Mg4ZnS3Se2 [R3m], -0.5% biaxial strain in the (0001) plane | rSCAN | computed band gap 2.8 eV
CdHgZn$_3$S$_5$ [R3m, rhombohedral] | DD-r2SCANH+SOC | computed band gap 2.2 eV
Ti$_2$Nb$_2$SeS [Imma, orthorhombic], under +3.38% shear between [010] and [001] | HSE06+D3(BJ) | computed band gap 0.0 eV
CaRhMnSi$_2$ [I$\bar{4}$m2, tetragonal] | optB88-vdW | computed band gap 0.0 eV